{"compound": "HfZrTiN3", "space_group": "Imm2", "system": "(010) surface, 6.7 Å film", "method": "r²SCAN", "electron work function [eV]": 2.29}
{"compound": "CdPt2Sr2", "space_group": "No. 71", "system": "(100) slab, film 4.5 angstroms in thickness", "method": "PBE", "electron work function [eV]": 2.88}